{"compound": "L12 Co3Ti", "method": "DFT (r2SCAN)", "μ_Ti [Bohr magnetons]": -0.64, "μ_Co [Bohr magnetons]": 1.33}
{"compound": "Tl2TiI6O18", "space_group": "R-3, no. 148", "method": "DFT (r2SCAN)", "theoretical lowest direct bandgap [eV]": 2.90, "bandgap calculated with spin–orbit coupling (SOC) [eV]": 2.87}
{"compound": "AuCeRbSe3", "space_group": "Cmcm, no. 63", "method": "hybrid DFT (HSE06)", "theoretical lowest direct bandgap [eV]": 1.58, "bandgap calculated with spin–orbit coupling (SOC) [eV]": 1.24, "theoretical minimum vertical band gap in the presence of SOC [eV]": 1.41}
{"compound": "KLi3Pa2S6", "space_group": "C2/m", "method": "hybrid DFT (HSE06)", "theoretical band gap E_g [eV]": 1.93}
{"compound": "Zn5Pd3", "space_group": "Fmmm, no. 69", "method": "DFT (r2SCAN)", "perceptual lightness L*": 82, "a*": 3, "b* (CIELAB color)": 15, "chroma in the CIE L*a*b* colour space": 15}
{"compound": "CsK(ClO4)2", "space_group": "R-3m", "method": "DFT (r2SCAN)", "modulus of elasticity in shear [GPa]": 6.2, "elastic modulus [GPa]": 16.6, "Poisson ratio": 0.33, "calculated density [g/cm³]": 2.99, "B [GPa]": 16.1, "universal anisotropic index": 2.6}
{"compound": "La5RhIn2", "space_group": "Pbam", "method": "DFT (r2SCAN)", "imaginary part of the dielectric constant due to interband transitions at 3 eV": 9.6, "imaginary part of the dielectric constant due to interband transitions at 5 eV": 6.0}
{"compound": "buetschliite-type K2MnSe2O6", "method": "r2SCAN+U", "dE_g/dP [meV/GPa]": -74.5, "theoretical volumetric deformation potential of the energy gap [eV]": 3.90, "theoretical hydrostatic deformation potential of the lowest direct gap (dE/d ln V) [eV]": 4.14, "log-log slope of magnetic moment versus volume": 0.01, "B [GPa]": 52.3}
{"compound": "NbZrBiO6", "space_group": "P-31c, no. 163", "method": "DFT (r2SCAN)", "K_0 [GPa]": 145}
{"compound": "BaNa2Rb2F7", "space_group": "C2/m, no. 12", "method": "r2SCAN shifted to the HSE06 gap", "long-wavelength refractive index": 1.79, "electronic dielectric constant": 3.20, "refractive index at 589 nm": 1.69, "Δn(λ → ∞)": 0.779, "optical anisotropy Δn (589 nm)": 1.606, "direct absorption onset at α = 1 μm⁻¹ [eV]": 1.39}
{"compound": "LuRb3P2", "space_group": "Ibam, no. 72", "method": "r2SCAN+rVV10 shifted to the HSE06 gap", "theoretical offset of the absorption onset above the band gap [eV]": 0.87, "direct absorption onset at α = 10 μm⁻¹ [eV]": 2.71, "α_dir(589 nm) [per μm]": 0.054, "maximum theoretical PV efficiency for a 0.5-micrometer-thick absorber (direct absorption only) [%]": 9.9}
{"compound": "Y2AsTe", "space_group": "P63/mmc, no. 194", "method": "r2SCAN+rVV10", "stiffness matrix element C11 [GPa]": 127, "stiffness matrix element C12 [GPa]": 44.1, "stiffness matrix element C13 [GPa]": 52.7, "stiffness matrix element C33 [GPa]": 133, "stiffness matrix element C44 [GPa]": 64.8}